Computed values

Within B2GP-PLYP-D3(BJ)//ωB97X-D3(BJ), the gas-phase ion-pair formation e⁻ + TiCp(NH2) → TiCp⁺ + NH2⁻ + e⁻ (remark: not checked against measurements) is found to have a thermochemical threshold at 0 K of 9.12 eV.

A C atom (bonded to 2 F and C, and to Si of the surface; one of 2 alike) of intact adsorbed hexafluorobutadiene on CoSi$_2$(111) without adsorbates, its outer trilayer consisting of one Co plane between two Si planes (θ = 0.91 nm⁻²) was studied in RPBE ΔSCF on r²SCAN+rVV10 geometries (remark: its lab check passed, but had no case like this; at best metastable, as a reacted form is lower), where its C 1s core-level binding energy relative to E$_F$ (calibrated against one experimental peak) equals 287.88 eV.

RhZn (Pm$\bar{3}$m, No. 221) was studied in r2SCAN meta-GGA (remark: not checked against measurements), where its total Fermi surface area, summed over both spins equals 41.6 Å⁻², its Fermi velocity averaged over the Fermi surface equals 7.98 ×10⁵ m/s and its density of states at the Fermi level equals 0.453 states/(eV atom).

A $\mathrm{Au_{Si}}$ center in α-quartz O$_2$Si (charge state -3) was studied in r2SCAN meta-GGA (remark: such values missed their lab check), where its initial-state ΔE$_B$(O 1s), defective minus perfect crystal, for a single atom 2.0 Å from the defect centre (lower signed value of 2 site types there) equals -4.17 eV, its O 1s BE(defective) − BE(pristine), initial state only, single atom, higher-valued of 2 kinds of site at 2.0 Å from the defect centre equals -3.99 eV, its O 1s E$_B$(defective) − E$_B$(pristine) in the initial-state picture for an atom 2.5 Å from the defect centre equals -5.27 eV, its O 1s E$_B$(defective) − E$_B$(pristine) in the initial-state picture for an atom 2.6 Å from the defect centre equals -5.64 eV, its O 1s E$_B$(defective) − E$_B$(pristine) in the initial-state picture for an atom 3.0 Å from the defect centre equals -2.65 eV and its O 1s E$_B$(defective) − E$_B$(pristine) in the initial-state picture for an atom 3.1 Å from the defect centre equals -2.14 eV.

The ($\mathrm{V_{O}}$–$\mathrm{V_{O}}$) defect complex in A-type La$_2$O$_3$ (charge -3, spin 3/2, on the O site with 4 La at a mean 2.39 Å and the O site with 4 La at a mean 2.39 Å, about C2h symmetry, nucleus: La with 7 O at 2.37 to 2.78 Å, 3.8 Å from the atom with the most spin, mean of 2 alike) was studied in r²SCAN on HSE06 geometries (remark: hardly checked against measurements for such a metal; the ground state is unsure; the orbital term is left out, and may be large; the isotropic part lacks core polarization), where its ¹³⁹La Fermi contact hyperfine coupling equals -39.4 MHz and its axial component T of the ¹³⁹La A-tensor (A∥ = a$_{iso}$ + 2T) equals -3.40 MHz.

Within HSE06 ΔSCF on r²SCAN geometries, the ($\mathrm{H_{i}}$–$\mathrm{N_{i}}$) defect complex in 2H-AlN (charge 0, atom: N with 4 Al at 1.84 to 1.89 Å, 2.5 Å from the defect) (remark: such values missed their lab check) is found to have a N 1s core-level shift relative to the perfect crystal of -0.34 eV.

Within r2SCAN meta-GGA, layered hexagonal Al$_{0.75}$Sc$_{0.25}$N (layers constrained to be planar) doped with 6.25% Ca on the cation sublattice and charge-compensated by 2.08% vacancies on the N sublattice (fully relaxed Al$_{33}$Sc$_{12}$Ca$_3$N$_{47}$ supercell, one special quasi-random structure) (remark: not checked against measurements) is found to have a total energy relative to the wurtzite structure of 92.3 meV per formula unit.

Within HSE06-D3(BJ)//r²SCAN+rVV10, the reaction BuSH → SBu* + H* (by S-H scission; BuSH = butanethiol) on wurtzite ZnO(0001) surface hydroxylated with 5.6 OH/nm² at bridging sites (1.08 nm² supercell) (remark: not checked against measurements; other bonds change too; the polar slab has an unscreened field) is found to have an energy of the adsorbed products relative to the separated reactants of -2.19 eV.

Within DD-r²SCAN, a $\mathrm{Ir_{i}}$ center in c-Si (ground-state structure at each charge state q) is found to have an isotropic elastic dipole in charge state -1 with the Fermi level at the VBM (positive for lattice expansion) of 5.1 eV.

the dipolar dissociation (DD) channel e⁻ + SiF$_3$Cl → F⁻ + [SiF$_2$Cl]⁺ + e⁻ (gas phase) was studied in PBE0-D3(BJ)//ωB97X-D3(BJ) (remark: not checked against measurements), where its thermochemical threshold at 0 K equals 12.07 eV.

Within LAK ΔSCF on r²SCAN geometries, an O atom (neighbours Ga at 1.88 Å (which has 3 O), Zn at 1.96 Å (4 O), In at 2.24 Å (5 O), Zn at 2.31 Å (4 O); 2.24 Å from the defect) at an O vacancy (charge 0; the missing O was bonded to 2 In, 1 Ga and 1 Zn; nearest metals Ga at 1.5 Å, In at 1.9 Å, Zn at 2.0 Å, In at 2.6 Å and Ga at 3.0 Å) in amorphous mixed oxide of indium, gallium and zinc in the atomic proportions 3:1:2 (remark: not checked against measurements; a learned potential made the glass) is found to have a XPS chemical shift ΔE$_b$ of the O 1s level relative to its mean in the defect-free film of 0.00 eV.

Within r2SCAN meta-GGA, β-Ga2O3 (C2/m) with I on 2.78% of the O sites (1.6×10²¹ cm⁻³) (periodic array of neutral dopants, site beside 3 Ga (1 of them tetrahedral), at the undoped r2SCAN lattice, no spin-orbit coupling) (remark: the same calculation in HSE06 missed its lab check; forms that distort the whole host were lower) is found to have an electron optical effective mass along a from the rigid bands of the pristine host at equal carrier density of 0.501 m_e, an optical (conductivity) effective mass of electrons in the b direction (undoped host, RBA, same carrier density) of 0.479 m_e and a rigid-band optical effective mass of the undoped host along c* at the same electron density of 0.475 m_e.

the gas-phase silylation SiH3N(CH3)2 + SiHCl3 → CH3N(CH3)SiH2SiCl3 + H2 was studied in r²SCAN-D4//ωB97X-D3(BJ) (remark: not checked against measurements), where its enthalpic barrier at 298 K from infinitely separated reactants along the singlet reaction path equals 183.7 kJ/mol.

Within r²SCAN+rVV10, an unsupported 5-cation-layer (111) slab cleaved from ferroelectric o-HfO$_2$ (Pca21) (c as the polar axis, uptake of 5 H$_2$O per surface in a 45 Å² cell) (remark: not checked against measurements; includes the effect of the field from its faces' net charge) is found to have an excess stress per surface in the direction of the 7.11 Å cell edge (positive values tensile) of -1.62 N/m, a surface excess stress per side of the slab, at right angles to the 7.11 Å cell axis (negative if compressive) of -0.32 N/m and an absolute excess shear stress per surface along the 7.11 Å lattice vector of 0.42 N/m.

Within RPBE, oxygen at the Σ5 (310)[001] symmetric tilt grain boundary in bcc molybdenum (1 solute atom per 0.78 nm²) (remark: only its sign in r2SCAN was checked against measurements) is found to have an effect of solute on work of separation, per solute atom, Rice-Wang (positive = cohesion-enhancing, negative = embrittling), ground-state solute site on either fracture surface of -2.31 eV.

an isolated system of one neutral sodium atom and one neutral palladium atom (Pd → Na (at rest), vs. E$_{lab}$, classical scattering on the repulsive part of V(r), lowest state found) was studied in scalar-relativistic r²SCAN (remark: not checked against measurements), where its nuclear stopping cross-section S$_n$(E) at E = 563 eV equals 560 eV Å², its nuclear stopping cross-section S$_n$(E) at E = 1689 eV equals 994 eV Å², its nuclear stopping cross-section S$_n$(E) at E = 5629 eV equals 1640 eV Å² and its nuclear stopping cross-section S$_n$(E) at E = 16887 eV equals 2340 eV Å².

Within ωB97X-D3(BJ), gaseous WHCl4⁺ (singlet, cation of: tetrachlorohydridotungsten) is found to have a ZPVE of 0.402 eV, a minimum harmonic frequency ω$_{min}$ of 112 1/cm and a maximum harmonic vibrational wavenumber of 2192 1/cm.

Within ωB97M-V without VV10//ωB97X-D3(BJ), gaseous WF5 (name: tungsten pentafluoride) is found to have a molecular dipole moment of 0.72 D.

gaseous Ru(C2H4)⁻ (doublet, anion of: (ethylene)ruthenium) was studied in PBE0-D3(BJ)//ωB97X-D3(BJ), where its E$_{el}$(quartet) − E$_{el}$(doublet) equals 0.09 eV.

Within RPBE on r²SCAN geometries, Pd on Al's site in CuAl2 (I4/mcm) (rich limits set by the pure elements or spontaneous vacancies, ignoring other compounds) (remark: not checked against measurements) is found to have an E$_{sol}$(Pd), Cu-rich, μ_Pd = E$_{bulk}$(Pd) of -0.75 eV and an E$_{sol}$(Pd), Al-rich, μ_Pd = E$_{bulk}$(Pd) of -0.53 eV.

Within optB88-vdW//rev-vdW-DF2, SiClCH₃* → SiCH₃* + Cl* on the Si-terminated tetragonal WSi₂(112) surface (remark: not checked against measurements) is found to have a reaction energy for separately adsorbed reactants and products of -0.26 eV.

Within rev-vdW-DF2, subsurface interstitial N under the Si-terminated tetragonal MoSi2(112) surface (1.2 N atoms/nm², most stable site up to 2.15 Å deep) is found to have a N vibrational frequency (lowest of three modes, frozen lattice) of 371 1/cm, an intermediate frequency among the three frozen-host vibrational modes of the nitrogen atom of 408 1/cm and a vibrational wavenumber of N in the frozen host (highest of its three modes) of 808 1/cm.

Within r²SCAN+rVV10, a freestanding (011)-oriented monoclinic ZrO$_2$ (P21/c) thin film with a thickness of 8 cation layers (lateral cell dimensions optimized, as-cut areas used, no adsorbates) (remark: not checked against measurements) is found to have an average nearest-neighbour bond length in cation plane 1 counted inwards from the surface (mean of upper and lower faces) of 2.077 Å, an average nearest-neighbour bond length in cation plane 2 counted inwards from the surface (mean of upper and lower faces) of 2.133 Å, an average nearest-neighbour bond length in cation plane 3 counted inwards from the surface (mean of upper and lower faces) of 2.143 Å and an average nearest-neighbour bond length in cation plane 4 counted inwards from the surface (mean of upper and lower faces) of 2.145 Å.

Within HSE06 ΔSCF on r²SCAN geometries, an In atom (with a share of the trapped electrons; neighbours O at 2.17, 2.18 and 2.19 Å; nearest metal In at 2.90 Å; 3.46 Å from the defect) at interstitial H (charge -1; as a hydroxyl; nearest metals Ga at 2.4 Å, In at 2.6 Å, In at 2.6 Å, Ga at 2.8 Å and In at 2.9 Å) in amorphous In-Ga oxide (In:Ga = 2:1) (remark: not checked against measurements; a learned potential made the glass; metals trap two of the electrons, and in HSE06 such forms are almost never as stable as charge +1; without the cell's charged background, about 0.2 eV higher per unit of positive charge) is found to have a XPS chemical shift ΔE$_b$ of the In 3d level relative to its mean in the defect-free film of -0.18 eV.

Within ωB97X-D3(BJ), gaseous InF3⁺ (doublet, cation of: indium trifluoride) is found to have a ZPVE of 0.132 eV.

Within DFT (PBEsol), L10 PtZn (r2SCAN-optimized geometry) is found to have a ballistic-limit conductance per cross-sectional area, current crossing the (001) plane of 0.860 ×10¹⁵ S/m², a ballistic-limit conductance per cross-sectional area, current crossing the (100) plane of 0.656 ×10¹⁵ S/m², a ballistic-limit conductance per cross-sectional area, current crossing the (110) plane of 0.603 ×10¹⁵ S/m², a ballistic-limit conductance per cross-sectional area, current crossing the (101) plane of 0.716 ×10¹⁵ S/m² and a ballistic-limit conductance per cross-sectional area, current crossing the (111) plane of 0.673 ×10¹⁵ S/m².

A $\mathrm{Zn_{In}}$ center in GaInO$_4$Zn (P2/m, No. 10) (cation-ordered structure, In site coordinated by 6 O, average distance 2.19 Å, total magnetic moment 1 μB for q = 0 and 0 μB for q = -1, metastable configuration for q = -1) was studied in DD-r²SCAN (remark: such values missed their lab check), where its E$_{rel}$ (q = 0, from the q = -1 geometry) equals 0.73 eV, its Huang–Rhys factor S for relaxation in charge state 0 from the geometry of charge state -1 equals 25, its accepting-mode phonon energy ħΩ for charge state 0, along the 0/-1 configuration coordinate equals 22 meV, its E$_{rel}$ (q = -1, from the q = 0 geometry) equals 1.28 eV, its Huang–Rhys factor S for relaxation in charge state -1 from the geometry of charge state 0 equals 41 and its accepting-mode phonon energy ħΩ for charge state -1, along the 0/-1 configuration coordinate equals 27 meV.

Within r2SCAN meta-GGA, a single H atom inserted into amorphous Ta$_{50}$N$_{32}$O$_{18}$ (in one cell, at the highest saddle of the easiest endless path, with nearby atoms Ta 1.75, Ta 1.77, N 1.89 Å away) (remark: a learned potential made the glass) is found to have a net Bader charge of the hydrogen atom of -0.47 e, a H partial volume (approx.) of 1.2 Å³ and a max. host atom displacement (Ta moves most) of 0.32 Å.

Within r2SCAN meta-GGA, C segregated to the coincidence interface between Mo(110) and Ru(0001) (1.05 nm² of interface per solute atom, supercell with 15:16 surface cells, rotation angle 24.7°, in-plane strains in Ru of 3% and 0.9%) (remark: this method missed its lab check; an idealized interface, with no sites tried inside the Ru) is found to have a Rice-Wang ΔW$_{sep}$ per solute, solute retained on the cleaved Ru surface (< 0 embrittling) of -0.38 eV and a ΔW$_{sep}$ (solute on the Ru fracture surface) of -0.06 J/m2.

Within r²SCAN+rVV10, tetragonal (P42/nmc) HfO2 with Ti on 6.25% of the cation sites (clamped to the polar phase's (001) plane at -1% biaxial strain, in its own lowest orientation, one quasi-random Hf30Ti2O64 cell) (remark: the tetragonal cell is distorted, and is tetragonal only on average) is found to have an average Bader charge per Ti atom of 2.36 e, an average Bader charge per Hf atom of 2.73 e and an average Bader charge per O atom of -1.35 e.

Within HISS, an O vacancy in amorphous In-Ga-Zn oxide (In:Ga:Zn = 3:1:1) (mean over sites, Fermi level at the conduction band minimum, against ½O2) (remark: a learned potential made the glass; not checked against measurements; some of its traps are shallow in r2SCAN, and may ionise in a larger cell) is found to have a formation energy at charge 0 of 3.76 eV.

Within harmonic transition-state theory on rev-vdW-DF2, the reaction CH2C(CH2)C(CH2)CH2* → CH2C(CH)C(CH2)CH2* + H* on Al-terminated RuAl(100) (remark: this method missed its lab check on barriers) is found to have a log₁₀ of the forward rate constant k$_f$ (s⁻¹) at 200 °C of -5.1, a log₁₀ of the forward rate constant k$_f$ (s⁻¹) at 300 °C of -1.9, a log₁₀ of the forward rate constant k$_f$ (s⁻¹) at 400 °C of 0.3 and a log10(k$_{rev}$/s⁻¹) at 300 °C, per site at unit coverages of 8.7.